Relaxed structures from a DFT study of an O vacancy near the interface of La-doped HfO2/SiO2 on Si(001)

They can include metastable forms and reference structures, such as a clean host or a free molecule. Learned potentials proposed many of the starting structures, and made any amorphous part.

A reaction's end (H6Hf29La4O127Si122), relaxed in r2SCAN under constraints:
288
Lattice="10.8885 0 0 0 10.8885 0 -0.2157 0.2866 38.3443" pbc="T T T"
Si 7.365 1.469 0.129
Si 6.409 6.566 0.317
Si 3.555 9.455 0.295
Si 9.268 3.944 0.45
Si 4.291 4.305 0.539
Si 1.651 6.981 0.468
Si 9.964 10.015 0.488
Si 0.7 0.937 0.602
Si 5.544 2.594 1.504
Si 5.318 8.299 1.519
Si 8.019 5.486 1.685
Si -0.008 8.185 1.653
Si 2.504 0.017 1.781
Si 8.258 0.062 1.785
Si 10.762 2.756 1.815
Si 2.778 5.499 1.873
Si 4.038 1.397 2.943
Si 6.735 4.038 3.034
Si 9.437 6.859 2.984
Si 6.729 9.577 2.954
Si 1.31 4.124 3.087
Si 4.084 6.965 3.114
Si 9.441 1.462 3.24
Si 1.253 9.514 3.171
Si 5.363 0.037 4.35
Si 2.695 2.748 4.39
Si 5.403 5.482 4.389
Si 10.796 5.504 4.388
Si 8.08 8.215 4.359
Si 10.81 0.036 4.501
Si 8.051 2.798 4.524
Si 2.662 8.214 4.5
Si 1.328 1.402 5.8
Si 6.678 1.391 5.795
Si 4.01 4.145 5.757
Si 9.459 4.167 5.805
Si 1.268 6.837 5.795
Si 6.764 6.837 5.765
Si 4.031 9.6 5.794
Si 9.414 9.559 5.786
Si 5.339 2.781 7.146
Si 10.821 2.781 7.133
Si 2.636 5.475 7.136
Si 5.382 8.205 7.123
Si 10.798 8.218 7.143
Si 8.065 10.923 7.138
Si 8.108 5.512 7.174
Si 2.674 10.937 7.175
Si 3.995 1.431 8.535
Si 9.433 1.411 8.482
Si 1.281 4.131 8.509
Si 6.721 4.133 8.506
Si 4.002 6.851 8.487
Si 9.458 6.878 8.53
Si 1.284 9.571 8.516
Si 6.72 9.573 8.508
Si 10.819 0.085 9.85
Si 8.053 2.742 9.869
Si 2.609 2.768 9.884
Si 5.355 5.498 9.863
Si 10.826 5.509 9.864
Si 2.644 8.191 9.877
Si 8.081 8.231 9.873
Si 5.381 10.96 9.865
Si 3.982 4.123 11.212
Si 9.45 4.117 11.159
Si 6.72 6.863 11.226
Si 4.016 9.599 11.19
Si 9.436 9.635 11.187
Si 1.258 1.432 11.279
Si 6.683 1.418 11.307
Si 1.297 6.825 11.277
Si 8.081 5.426 12.51
Si 10.794 8.278 12.515
Si 10.753 2.826 12.617
Si 2.651 5.401 12.646
Si 5.371 8.267 12.565
Si 2.683 10.947 12.576
Si 8.115 10.961 12.625
Si 5.241 2.776 12.66
Si 9.45 6.837 13.776
Si 6.679 4.145 13.924
Si 4.029 6.861 13.882
Si 1.275 9.63 13.888
Si 9.408 1.492 14.023
Si 6.746 9.602 13.975
Si 3.868 1.422 14.125
Si 1.27 4.041 14.095
Si 0.284 0.451 15.142
Si 0.188 5.838 15.133
Si 7.906 7.911 15.146
Si 2.449 8.027 15.134
Si 5.609 5.774 15.228
Si 5.589 0.301 15.29
Si 7.75 2.61 15.34
Si 1.944 2.165 15.489
O 1.315 6.939 15.594
O 6.763 6.868 15.702
O 6.673 1.439 15.777
O 8.814 8.375 16.43
H 5.002 5.193 16.452
O 10.384 5.429 16.549
O 3.152 8.556 16.515
H 10.757 10.842 16.472
O 5.003 10.477 16.644
O 8.196 3.401 16.703
O 1.967 2.348 17.163
Si 3.738 9.79 17.358
O 2.57 10.826 17.669
Si 8.895 8.3 18.028
Si 10.491 5.607 18.131
Si 8.12 3.962 18.216
Si 1.875 1.227 18.38
O 7.228 5.312 18.366
O 9.433 9.713 18.541
O 9.893 7.086 18.582
O 7.44 7.957 18.638
O 0.338 0.787 18.718
O 9.602 4.399 18.73
O 1.107 5.523 18.701
O 4.256 9.216 18.793
O 5.146 6.703 18.983
O 7.493 2.823 19.141
Si 6.753 6.597 19.226
Si 10.267 10.672 19.556
Si 4.219 7.829 19.68
O 5.572 1.138 19.807
O 2.587 1.592 19.779
O 2.737 7.212 19.902
Si 2.026 5.753 20.007
O 3.196 4.652 20.116
Si 6.48 2.347 20.299
O 0.256 9.561 20.412
O 9.298 0.597 20.522
O 5.613 3.725 20.719
O 7.127 6.577 20.809
Hf 4.664 10.59 20.877
O 5.02 8.405 20.954
O 2.795 9.828 20.964
O 0.627 3.103 21.316
Si 4.223 4.353 21.335
O 1.045 5.696 21.323
La 9.948 7.449 21.474
Si 1.365 9.765 21.638
O 7.337 2.14 21.67
O 9.482 4.966 21.683
O 8.484 9.161 21.715
Hf 2.155 1.923 21.77
O 6.333 10.318 21.926
Si 0.094 4.445 21.993
O 4.699 5.684 22.125
Hf 8.267 0.294 22.184
O 1.031 0.31 22.333
O 4.015 0.924 22.264
Hf 6.682 8.32 22.268
O 3.501 3.381 22.377
La 7.295 4.587 22.488
O 1.06 8.552 22.633
H 8.065 7.028 22.773
O 9.582 0.585 23.586
O 0.231 4.323 23.584
O 4.996 8.458 23.635
O 10.092 7.292 23.731
O 2.106 1.917 23.944
Hf 4.318 6.654 23.863
O 5.756 3.603 24.03
H 6.463 6.4 23.956
Hf 4.359 1.79 24.097
O 6.112 0.857 24.182
O 7.382 9.001 24.188
O 2.435 6.753 24.291
Hf 0.465 0.907 24.503
Hf 0.812 8.033 24.709
Hf 8.524 7.503 24.931
O 1.222 10.046 25.09
Hf 5.838 10.032 25.145
O 3.932 10.939 25.154
Hf 10.674 4.419 25.5
O 8.735 5.46 25.456
O 10.374 2.302 25.677
O 4.507 5.806 25.679
O 0.453 6.262 25.775
Hf 5.941 3.836 25.979
O 9.826 8.599 25.972
O 4.378 2.628 26.194
O 7.559 2.887 26.45
O 4.686 8.709 26.417
O 2.076 8.055 26.465
O 1.552 4.147 26.632
Hf 2.384 6.036 26.552
Hf 2.815 9.931 26.577
O 7.487 7.584 26.805
O 6.825 10.591 26.813
O 1.814 0.897 27.058
O 6.443 5.24 27.34
Hf 5.459 7.066 27.271
Hf 9.178 2.103 27.411
O 9.885 4.229 27.503
Hf 8.421 5.659 27.595
O 9.746 11.044 27.565
Hf 8.995 9.045 27.839
Hf 3.351 1.937 27.858
O 4.191 10.878 27.984
O 3.857 6.045 28.079
O 1.253 6.156 28.359
O 9.432 7.098 28.465
O 1.847 9.641 28.481
Hf 6.256 0.336 28.614
O -0.092 2.276 28.733
Hf 0.819 4.159 28.728
Hf 0.517 0.33 28.933
O 7.725 1.838 28.98
O 2.627 3.407 29.02
O 5.164 2.135 29.076
O 5.804 7.354 29.21
O 7.609 9.7 29.222
O 10.428 9.336 29.297
O 8.092 4.831 29.448
Hf 1.124 7.848 29.487
O 2.432 0.974 29.66
O 3.181 7.978 29.799
Hf 3.303 10.026 30.031
Hf 4.155 6.178 30.077
Hf 6.823 3.353 30.159
O 5.331 10.191 30.181
O 5.203 4.471 30.449
O 0.043 4.656 30.61
Hf 6.548 8.604 30.667
O 2.376 5.527 30.804
O 8.187 7.571 30.847
Hf 9.214 5.893 30.919
O -0.092 7.218 30.907
O 0.011 0.555 31.007
La 3.691 2.374 31.163
O 1.537 9.242 31.182
O 6.187 2.041 31.657
O 1.248 2.876 31.69
O 5.147 7.375 31.681
O 7.964 4.225 31.848
Si 1.436 4.605 31.798
La 9.869 9.132 31.756
O 3.422 10.853 31.913
Si 0.131 1.747 32.09
O 9.511 2.271 32.24
O 7.341 9.564 32.458
O 2.974 4.176 32.684
O 9.338 6.475 32.921
Si 8.593 3.319 33.051
O 0.751 5.242 33.111
Hf 2.323 9.636 33.053
Si 6.122 1.945 33.284
Si 4.673 7.384 33.252
O 3.141 7.868 33.315
O 0.578 1.263 33.601
O 4.941 3.016 33.675
O 4.86 5.83 33.731
O 5.845 0.43 33.777
Si 4.063 4.41 33.845
O 0.305 9.681 33.81
O 7.496 2.5 33.908
Si 10.244 5.562 33.864
Si 6.535 9.822 33.852
O 5.547 8.528 34.023
O 9.467 4.149 34.106
O 3.1 10.581 34.634
Si 0.067 11.042 34.707
O 9.446 0.498 35.201
O 7.413 9.84 35.228
O 3.419 4.43 35.306
O 10.569 6.152 35.323
Si 2.635 0.366 35.994
O 2.79 1.983 35.998
O 1.007 10.986 36.027
Si 8.283 10.793 36.206
Si 2.563 3.539 36.333
O 1.02 4.041 36.285
Si 0.146 5.365 36.652
O 7.296 0.959 37.004
O 9.09 9.951 37.344
O 3.459 10.62 37.255
H 6.819 7.37 37.418
O 9.739 4.923 37.496
O 0.993 6.433 37.498
H 0.847 1.768 37.628
O 3.132 3.846 37.798
O 8.032 3.098 38.201
O 5.076 5.712 38.207
O 2.417 8.448 38.244

A reaction's end (H6Hf29La4O127Si122), relaxed in r2SCAN:
288
Lattice="10.8885 0 0 0 10.8885 0 -0.2157 0.2866 38.3443" pbc="T T T"
Si 7.357 1.47 0.13
Si 6.412 6.568 0.307
Si 3.565 9.457 0.274
Si 9.26 3.94 0.458
Si 4.292 4.311 0.53
Si 1.657 6.988 0.468
Si 9.95 10.012 0.484
Si 0.686 0.94 0.586
Si 5.545 2.604 1.5
Si 5.324 8.305 1.508
Si -0.006 8.191 1.646
Si 8.015 5.489 1.682
Si 2.507 0.027 1.751
Si 8.257 0.07 1.786
Si 10.762 2.757 1.813
Si 2.784 5.506 1.869
Si 4.036 1.404 2.929
Si 6.73 9.583 2.948
Si 6.734 4.046 3.032
Si 9.439 6.864 2.976
Si 1.313 4.13 3.078
Si 4.091 6.974 3.105
Si 9.443 1.469 3.239
Si 1.261 9.527 3.152
Si 5.364 0.048 4.339
Si 8.085 8.225 4.35
Si 2.7 2.757 4.379
Si 5.408 5.494 4.384
Si 10.802 5.514 4.379
Si 10.82 0.045 4.49
Si 8.056 2.81 4.519
Si 2.669 8.228 4.486
Si 4.014 4.157 5.746
Si 1.336 1.415 5.79
Si 6.682 1.402 5.785
Si 9.466 4.18 5.797
Si 6.772 6.849 5.757
Si 1.275 6.851 5.781
Si 4.037 9.612 5.784
Si 9.423 9.57 5.773
Si 5.347 2.797 7.135
Si 10.831 2.795 7.122
Si 2.645 5.491 7.123
Si 5.392 8.221 7.112
Si 10.808 8.234 7.131
Si 8.075 10.937 7.124
Si 2.683 0.065 7.165
Si 8.119 5.529 7.165
Si 4.005 1.45 8.524
Si 9.444 1.425 8.47
Si 1.29 4.149 8.496
Si 6.731 4.149 8.493
Si 4.013 6.866 8.474
Si 9.469 6.897 8.52
Si 1.293 9.588 8.503
Si 6.732 9.59 8.494
Si 5.397 0.092 9.85
Si 10.831 0.103 9.841
Si 2.62 2.791 9.871
Si 8.065 2.76 9.853
Si -0.05 5.529 9.852
Si 5.371 5.517 9.851
Si 2.656 8.211 9.86
Si 8.094 8.253 9.862
Si 9.46 4.136 11.143
Si 3.997 4.144 11.199
Si 6.738 6.883 11.215
Si 4.031 9.618 11.168
Si 9.448 9.656 11.181
Si 6.7 1.438 11.293
Si 1.27 1.456 11.266
Si 1.312 6.848 11.26
Si 8.098 5.446 12.5
Si 5.388 8.293 12.546
Si 10.807 8.294 12.504
Si 8.134 0.105 12.618
Si 5.259 2.795 12.643
Si 10.764 2.853 12.602
Si 2.673 5.434 12.627
Si 2.703 10.97 12.551
Si 9.473 6.846 13.773
Si 6.687 4.17 13.91
Si 4.047 6.896 13.869
Si 1.289 9.66 13.857
Si 9.42 1.532 14.025
Si 6.761 9.63 13.957
Si 3.896 1.435 14.105
Si 1.292 4.076 14.063
Si 0.311 0.485 15.112
Si 0.226 5.864 15.136
Si 7.921 7.935 15.115
Si 2.471 8.076 15.112
Si 5.624 5.805 15.215
Si 5.613 0.32 15.291
Si 7.753 2.654 15.346
Si 1.977 2.202 15.435
O 1.345 6.98 15.568
O 6.787 6.891 15.685
O 6.69 1.468 15.774
H 5.022 5.23 16.446
O 8.837 8.417 16.387
H -0.088 10.859 16.439
O 3.157 8.62 16.491
O 10.485 5.444 16.575
O 5.047 10.491 16.649
O 8.158 3.472 16.708
O 2.021 2.415 17.104
Si 3.77 9.82 17.366
O 2.63 10.895 17.662
Si 8.902 8.348 17.984
Si 8.118 4.008 18.235
Si 10.516 5.647 18.158
Si 1.912 1.303 18.319
O 7.239 5.361 18.439
O 9.464 9.759 18.486
O 0.365 0.869 18.618
O 9.876 7.126 18.554
O 7.439 8.023 18.581
O 9.618 4.422 18.705
O 1.098 5.643 18.822
O 4.249 9.219 18.788
O 7.49 2.847 19.14
O 5.176 6.763 19.114
Si 6.794 6.684 19.261
Si 10.326 10.731 19.46
O 2.581 1.706 19.733
Si 4.248 7.918 19.762
O 5.725 1.011 19.907
O 3.23 4.737 20.135
Si 2.046 5.827 20.123
O 2.78 7.286 20.062
Si 6.534 2.329 20.329
O 0.356 9.649 20.297
O 9.382 0.643 20.46
O 5.528 3.584 20.704
O 7.229 6.734 20.825
O 5.105 8.561 20.999
O 2.869 9.944 20.997
Hf 4.738 10.68 21.117
O 0.573 3.15 21.234
Si 4.234 4.338 21.346
O 1.078 5.706 21.442
La 9.99 7.479 21.404
O 9.493 5.071 21.506
O 8.466 9.225 21.647
Si 1.394 9.836 21.582
Hf 2.101 2.011 21.676
O 7.431 2.147 21.677
Si 0.017 4.459 21.978
Hf 8.382 0.333 22.132
O 4.882 5.59 22.152
O 1.064 0.37 22.32
Hf 6.749 8.398 22.298
O 3.973 1.078 22.35
O 3.34 3.508 22.392
O 6.333 10.478 22.401
La 7.314 4.642 22.521
O 0.997 8.613 22.512
H 7.775 6.956 22.98
O 9.612 0.566 23.593
O -0.018 4.136 23.552
O 10.074 7.373 23.647
H 8.703 5.575 23.738
O 5.191 8.226 23.7
O 2.579 6.977 23.835
O 5.65 3.059 23.949
Hf 4.399 6.47 23.928
O 1.993 2.032 23.975
Hf 4.008 1.914 24.235
O 7.497 8.921 24.288
Hf 0.491 0.826 24.553
O 6.469 5.629 24.616
Hf 0.907 7.9 24.562
Hf 8.457 7.115 24.818
O 1.307 9.925 24.997
O 4.271 10.927 24.971
Hf 5.871 9.707 25.222
O 0.781 6.004 25.429
Hf 10.711 4.261 25.541
O 10.386 2.156 25.733
Hf 6.031 3.879 25.778
O 9.091 5.445 25.848
O 4.202 5.698 25.806
O 9.861 8.274 26.061
O 4.344 2.707 26.212
O 7.63 2.891 26.306
O 2.158 7.918 26.377
O 4.757 8.594 26.433
Hf 2.784 9.853 26.544
O 1.986 0.891 26.673
O 6.749 10.742 26.668
O 1.503 3.985 26.795
Hf 2.318 5.914 26.754
O 7.458 7.427 26.879
Hf 5.437 6.84 27.308
Hf 9.133 1.976 27.412
O 6.386 5.047 27.444
O 9.847 4.015 27.634
O 9.72 10.887 27.621
Hf 8.38 5.527 27.709
Hf 3.289 1.938 27.818
Hf 9.027 8.805 27.794
O 4.125 10.819 27.919
O 3.829 5.931 28.228
O 1.128 6.061 28.428
O 1.733 9.58 28.364
Hf 6.2 0.288 28.54
O 9.382 6.911 28.677
O -0.128 2.083 28.789
Hf 0.708 3.996 28.821
O 7.638 1.782 28.929
O 5.074 2.053 29.088
O 2.563 3.319 29.109
O 7.489 9.586 29.057
Hf 0.369 11.045 29.124
O 5.765 7.251 29.236
O 10.333 9.179 29.406
O 2.308 0.873 29.565
O 8.064 4.685 29.551
Hf 1.045 7.752 29.59
O 3.117 7.943 29.775
Hf 3.255 9.975 29.948
O 5.271 10.157 30.128
Hf 6.728 3.281 30.177
Hf 4.109 6.14 30.184
O 5.125 4.406 30.515
Hf 6.508 8.584 30.596
O -0.029 4.603 30.672
O 2.279 5.568 30.876
Hf 9.142 5.848 30.95
O 8.123 7.539 30.917
O -0.113 7.147 31.049
O -0.126 0.487 31.139
La 3.611 2.298 31.147
O 1.48 9.265 31.126
O 6.143 1.977 31.67
O 1.188 2.817 31.688
O 5.101 7.402 31.687
Si 1.369 4.568 31.838
O 3.381 10.828 31.842
O 7.859 4.227 31.929
La 9.771 9.007 31.909
Si 0.056 1.73 32.162
O 9.467 2.318 32.318
O 7.271 9.556 32.444
O 2.902 4.127 32.682
O 9.284 6.479 32.977
Hf 2.285 9.649 33.018
Si 8.502 3.33 33.123
O 0.658 5.137 33.168
Si 6.06 1.908 33.296
Si 4.626 7.388 33.254
O 3.094 7.886 33.302
O 0.549 1.265 33.659
O 4.885 2.994 33.659
O 4.782 5.816 33.689
O 5.766 0.398 33.794
Si 4.006 4.385 33.825
O 0.294 9.67 33.839
Si 6.484 9.804 33.85
O 7.426 2.451 33.949
Si 10.169 5.542 33.917
O 5.507 8.504 34.053
O 9.334 4.172 34.206
O 3.053 10.606 34.59
Si 0.054 11.024 34.748
O 9.432 0.478 35.23
O 7.392 9.837 35.21
O 3.385 4.42 35.295
O 10.552 6.16 35.35
Si 2.627 0.357 35.983
O 2.768 1.975 36.006
O 1.004 10.955 36.059
Si 8.25 10.776 36.214
Si 2.544 3.532 36.337
O 1.001 4.035 36.302
Si 0.14 5.367 36.67
O 7.268 0.948 37.008
O 3.481 10.597 37.216
H 6.825 7.37 37.409
O 9.05 9.929 37.353
O 9.734 4.937 37.518
O 1.005 6.43 37.503
H 0.814 1.784 37.613
O 3.133 3.846 37.792
O 8.034 3.091 38.192
O 5.075 5.718 38.194
O 2.422 8.45 38.236

A reaction's end (H6Hf29La4O127Si122), relaxed in r2SCAN:
288
Lattice="10.8885 0 0 0 10.8885 0 -0.2157 0.2866 38.3443" pbc="T T T"
Si 7.349 1.492 0.138
Si 6.426 6.594 0.316
Si 3.559 9.471 0.279
Si 1.646 7.005 0.448
Si 9.253 3.963 0.454
Si 4.293 4.342 0.506
Si 9.949 10.03 0.489
Si 0.688 0.953 0.598
Si 5.527 2.617 1.485
Si 5.32 8.318 1.511
Si 10.878 8.2 1.643
Si 8.013 5.5 1.694
Si 2.502 0.03 1.764
Si 8.25 0.083 1.786
Si 10.757 2.773 1.81
Si 2.776 5.518 1.849
Si 4.036 1.407 2.928
Si 6.725 4.047 3.027
Si 9.443 6.869 2.98
Si 6.731 9.588 2.95
Si 1.316 4.136 3.071
Si 4.085 6.975 3.098
Si 9.442 1.476 3.237
Si 1.257 9.524 3.157
Si 5.364 0.048 4.34
Si 2.698 2.757 4.375
Si 5.4 5.492 4.38
Si 10.804 5.512 4.379
Si 8.084 8.223 4.351
Si 10.815 0.045 4.489
Si 8.048 2.808 4.516
Si 2.666 8.222 4.487
Si 4.014 4.148 5.746
Si 1.336 1.408 5.787
Si 6.683 1.395 5.787
Si 9.465 4.171 5.793
Si 1.276 6.842 5.784
Si 6.77 6.841 5.752
Si 4.037 9.604 5.781
Si 9.423 9.564 5.774
Si 5.345 2.784 7.135
Si 10.828 2.782 7.119
Si 2.644 5.476 7.124
Si 5.391 8.207 7.11
Si 10.807 8.222 7.131
Si 8.074 10.924 7.125
Si 8.116 5.516 7.161
Si 2.681 10.941 7.161
Si 4.006 1.431 8.522
Si 9.447 1.407 8.469
Si 1.291 4.129 8.495
Si 6.734 4.131 8.493
Si 4.016 6.846 8.473
Si 9.47 6.878 8.517
Si 1.296 9.57 8.502
Si 6.733 9.57 8.493
Si -0.055 0.08 9.841
Si -0.052 5.505 9.849
Si 5.397 10.957 9.847
Si 8.066 2.736 9.851
Si 2.621 2.767 9.871
Si 5.37 5.493 9.853
Si 2.658 8.186 9.857
Si 8.093 8.228 9.861
Si 9.463 4.108 11.142
Si 4.001 4.112 11.202
Si 6.74 6.854 11.216
Si 4.036 9.587 11.165
Si 9.452 9.626 11.177
Si 1.275 1.427 11.267
Si 6.702 1.41 11.29
Si 1.315 6.817 11.255
Si 8.097 5.409 12.5
Si 5.39 8.261 12.547
Si 10.811 8.259 12.497
Si 2.708 10.933 12.549
Si 5.264 2.759 12.647
Si 10.767 2.822 12.602
Si 2.671 5.398 12.627
Si 8.134 10.958 12.612
Si 9.48 6.805 13.764
Si 6.696 4.127 13.919
Si 4.049 6.856 13.864
Si 1.298 9.615 13.852
Si 9.424 1.49 14.014
Si 6.769 9.592 13.957
Si 3.908 1.385 14.105
Si 1.294 4.035 14.072
Si 0.313 0.438 15.099
Si 0.224 5.824 15.14
Si 7.931 7.891 15.107
Si 2.476 8.03 15.114
Si 5.626 5.766 15.213
Si 5.624 0.27 15.305
Si 7.769 2.604 15.35
Si 1.988 2.143 15.423
O 1.345 6.939 15.57
O 6.789 6.854 15.673
O 6.697 1.426 15.781
H 5.021 5.201 16.447
O 8.854 8.353 16.379
H -0.086 10.815 16.427
O 3.174 8.566 16.486
O 10.463 5.417 16.576
O 8.21 3.405 16.71
O 5.07 10.43 16.66
O 2.046 2.32 17.091
Si 3.815 9.728 17.393
O 2.682 10.803 17.724
Si 8.893 8.297 17.978
Si 8.151 3.942 18.236
Si 10.521 5.616 18.16
Si 1.928 1.219 18.314
O 7.275 5.296 18.424
O 9.422 9.725 18.465
O 0.378 0.783 18.596
O 9.87 7.086 18.572
O 7.424 7.961 18.552
O 9.645 4.379 18.732
O 1.117 5.621 18.788
O 4.337 9.066 18.77
O 7.503 2.776 19.124
O 5.233 6.637 19.212
Si 6.855 6.611 19.277
Si 10.323 10.658 19.439
O 2.559 1.673 19.727
Si 4.307 7.817 19.813
O 5.763 0.917 19.953
O 3.16 4.579 20.123
Si 2.05 5.746 20.109
O 2.836 7.174 20.089
O 0.348 9.538 20.232
Si 6.564 2.256 20.327
O 9.411 0.584 20.458
O 5.526 3.486 20.69
O 7.383 6.67 20.808
O 2.902 9.882 20.851
O 5.152 8.476 21.061
Hf 4.776 10.584 21.163
O 0.5 3.046 21.27
Si 4.179 4.174 21.317
O 1.033 5.618 21.394
La 9.958 7.419 21.454
Si 1.441 9.73 21.466
Hf 2.03 1.878 21.654
O 7.471 2.128 21.671
O 9.452 5.013 21.654
O 8.513 9.2 21.696
Si 0.01 4.388 21.989
Hf 8.407 0.309 22.137
O 4.781 5.403 22.129
O 1.052 0.217 22.251
O 3.89 0.888 22.4
O 3.341 3.296 22.372
Hf 6.807 8.345 22.422
O 1.141 8.468 22.379
La 7.229 4.666 22.48
O 6.372 10.457 22.46
H 6.278 6.67 22.869
H 8.133 6.987 23.056
O 9.619 0.523 23.625
O 0.042 4.14 23.572
O 2.736 6.767 23.658
O 10.263 7.406 23.761
O 5.111 8.395 23.821
Hf 4.633 6.479 23.876
O 1.896 1.953 23.953
O 5.681 2.811 24.005
Hf 3.945 1.864 24.2
Hf 1.256 7.809 24.391
O 7.512 8.932 24.375
Hf 0.47 0.759 24.618
O 6.421 5.312 24.553
O 1.387 9.861 24.937
Hf 8.75 7.467 25.031
O 4.166 10.925 25.067
Hf 5.834 9.791 25.247
O 0.857 6.019 25.43
Hf -0.129 4.274 25.525
O 9.065 5.499 25.592
O 10.371 2.157 25.752
Hf 5.987 3.778 25.787
O 4.285 5.847 25.813
O 4.209 2.728 26.185
O 2.331 7.902 26.269
O 9.855 8.504 26.264
O 7.678 3.016 26.407
O 4.862 8.712 26.584
Hf 2.782 9.87 26.553
O 6.708 10.943 26.635
O 1.854 0.859 26.716
Hf 2.396 5.906 26.748
O 1.569 3.968 26.793
O 7.491 7.387 26.884
Hf 5.445 6.885 27.35
Hf 9.146 1.992 27.437
O 6.343 5.056 27.414
O 9.902 4.09 27.529
Hf 8.334 5.451 27.56
O 9.677 10.915 27.73
Hf 3.182 1.99 27.799
O 4.063 10.905 27.935
Hf 8.999 8.793 28.034
O 3.842 5.953 28.264
O 1.136 6.126 28.368
O 1.723 9.552 28.392
Hf 6.146 0.365 28.511
O 9.305 6.801 28.703
O -0.144 2.147 28.798
Hf 0.692 4.066 28.798
O 7.611 1.795 28.944
O 5.035 2.133 29.043
O 7.42 9.63 29.032
O 2.527 3.385 29.147
Hf 0.359 11.068 29.13
O 5.789 7.252 29.295
O 8.067 4.648 29.441
O 10.359 9.172 29.493
O 2.271 0.921 29.565
Hf 1.155 7.724 29.675
O 3.215 8.012 29.785
Hf 3.249 10.035 29.958
Hf 6.711 3.307 30.131
O 5.255 10.219 30.131
Hf 4.144 6.18 30.221
O 5.115 4.443 30.519
O -0.036 4.65 30.643
Hf 6.472 8.647 30.638
O 2.192 5.79 30.827
Hf 9.107 5.905 30.817
O 8.123 7.636 30.871
O -0.145 7.156 31.03
La 3.597 2.347 31.134
O -0.074 0.53 31.15
O 1.519 9.244 31.176
O 6.12 2.013 31.643
O 1.193 2.909 31.731
O 5.115 7.445 31.737
O 7.861 4.279 31.844
Si 1.358 4.686 31.793
O 3.364 10.89 31.852
La 9.787 8.985 31.974
Si 0.064 1.793 32.161
O 9.454 2.346 32.272
O 2.956 4.307 32.538
O 7.254 9.598 32.454
O 9.266 6.546 32.924
Si 8.495 3.39 33.049
Hf 2.301 9.694 33.047
O 0.675 5.242 33.142
Si 6.042 1.969 33.267
Si 4.636 7.438 33.304
O 3.103 7.926 33.349
O 4.837 3.041 33.611
O 0.535 1.335 33.67
O 4.809 5.867 33.738
O 5.777 0.464 33.8
Si 3.99 4.454 33.773
O 7.401 2.551 33.897
Si 10.157 5.61 33.863
O 0.315 9.729 33.858
Si 6.482 9.865 33.866
O 9.344 4.223 34.121
O 5.505 8.57 34.089
O 3.075 10.656 34.611
Si 0.059 11.089 34.757
O 9.435 0.533 35.241
O 3.269 4.451 35.192
O 7.407 9.884 35.209
O 10.514 6.19 35.323
Si 2.633 0.402 36
O 2.768 2.019 36.014
O 1.009 11.007 36.065
Si 8.259 10.818 36.222
Si 2.508 3.578 36.303
O 0.958 4.058 36.306
Si 0.102 5.402 36.649
O 7.265 0.976 37.013
O 3.478 10.634 37.234
H 6.848 7.399 37.424
O 9.059 9.959 37.351
O 9.7 4.977 37.507
O 0.975 6.467 37.475
H 0.831 1.799 37.631
O 3.151 3.934 37.722
O 8.028 3.111 38.197
O 5.095 5.743 38.192
O 2.419 8.467 38.223
